Crystal, Symmetry, System, Functional, Remark, E_bind for V_Hf^{4-} + V_O^{2+} ⇌ (V_Hf-V_O)^{2-} (energy cost of separating the pair) [eV], E_bind for V_Hf^{4-} + V_O^{+} ⇌ (V_Hf-V_O)^{3-} (energy cost of separating the pair) [eV]
HfO2, No. 29, missing O atom paired with a missing Hf atom, r2SCAN, v_Hf(-4) may not be converged; v_Hf can rearrange into a lower defect, 3.15, 1.83